Simulation summary

With rVV10, we obtain for Ge2SSe [P21/m] a unit-cell edge length a of 8.913 Å, a b of 3.837 Å, a lattice constant c of 11.06 Å, a density ρ of 4.499 g/cc, an average nearest-neighbor distance ⟨d_NN⟩ of 2.532 Å and a lattice angle β of the conventional cell of 90.14 °.